Computed values

tetragonal Ca2 Ge2 Sn1 (space group #127) by PBEsol + spin-orbit coupling => resistivity at 300 K 34.0 μΩ cm
cubic Ni1 Si64 (space group #215), electrons by HSE06 + spin-orbit coupling => Seebeck coefficient at 600 K (doping 1e+18 per cm³) -558 μV/K, Seebeck coefficient at 600 K (doping 1e+19 per cm³) -362 μV/K, Seebeck coefficient at 600 K (doping 1e+20 per cm³) -181 μV/K, Seebeck coefficient at 600 K (doping 1e+21 per cm³) -75 μV/K